Computed values

With LDA, we obtain for orthorhombic KRb3Cl4F4 (space group Amm2, orthorhombic) (remark: doubtful: it includes the strain energy of another functional's geometry) a formation energy per atom of -2.05 eV/atom.
With r2SCAN, we obtain for cubic YScAgIn (space group F-43m, cubic) a lattice parameter a of 7.205 angstrom, a volumetric mass density of 6.332 g cm⁻³ and an avg. NN distance rNN of 3.120 angstrom.
Calculations on Zr2Ti4CuAgN2 (space group I4/mmm) with PBEsol+DMFT yield a largest long-lived d-shell local moment in the paramagnetic state of 0.273 μB, a largest unscreened (instantaneous) d-shell local moment of 1.612 μB and a quasi-particle mass in units of the bare band mass of 1.291.
Calculations on cubic Cs2RbInF6 (space group Fm-3m, cubic) with vdW-DF-cx yield an atomic volume of 20.9 Å3/atom.
With r2SCAN, we obtain for hcp Cd (under 6 GPa) (remark: doubtful: the k-mesh, or the interpolation on it, may be too coarse) an electrical resistivity at 300 K of 6.6 μΩ cm. As measured, Cd (hcp, P63/mmc) at ambient pressure has a resistivity of 7.4 μΩ cm (polycrystal, 295 K).
With r2SCAN, we obtain for monoclinic NaS2F2 (space group C2/m, monoclinic) a DOS near EF (about ±0.2 eV) of 0.079 states/eV per atom.
With rev-vdW-DF2, we obtain for HfZrPtSe6 (space group P3m1) (-1% biaxial strain in the (0001) plane) an energy difference ΔE with respect to the unstrained lattice of 2.309 meV/atom and a mean biaxial stress (tension positive) of -1.506 GPa.
With PET-MAD-S 1.6 (machine-learned potential), we obtain for monoclinic NaCd2InSe3S (space group Cm, monoclinic) a formation energy per atom of -0.89 eV/atom.